DFT results

Compound; Space group; Theory; Remark; Energy by which FM order is favored over the best competing order [meV per magnetic atom]
MnF4; I41md, No. 109; r²SCAN+U; -; 1
Co4Sb2O7; P3m1; r²SCAN+U; -; -35
Na2RuTaO6; P21/c, No. 14; DFT (r2SCAN); -; -174
LiTi2Cl6; R3, No. 146; r²SCAN+U+rVV10; the magnetic order is undecided; 0.0
Fe2GeO4; Fd-3m, No. 227; r²SCAN+rVV10; -; 20.7
Mg2VO3; C2/m, No. 12; r²SCAN+U; -; -195
MnBeB; Cmcm, No. 63; DFT (r2SCAN); -; -3
CuRhO(AsO4); C2/c, No. 15; DFT (r2SCAN); -; -8
Na4Ni2Mn3O10; C2; DFT-PBE; -; -61
NiMnSbO6; P42nm, No. 102; DFT (r2SCAN); -; 4
Li5Fe3Ga2O10; Pm, No. 6; r²SCAN+U; -; -231
Ba2FeUO6; I4/mmm; r²SCAN+U; -; -1.7
MnAsO4; C2/c, No. 15; r²SCAN+U; -; 3
Mg3CoO4; Pm-3m, No. 221; r²SCAN+U; -; -93
NaV2F6; P42/mnm, No. 136; DFT (r2SCAN); -; 18
Li2CuF4; Cmce, No. 64; DFT (r2SCAN); -; -71